a-In-Zn-O (cation ratio In:Zn = 1:5), Zn atom (bonded to 4 O at 1.90 to 2.11 Å), defect-free, quenched sample 5 by HSE06 on r2SCAN geometries (remark: such values missed their lab check; a learned potential made the glass) => C_Q (e²qQ/h) of ⁶⁷Zn 21.3 MHz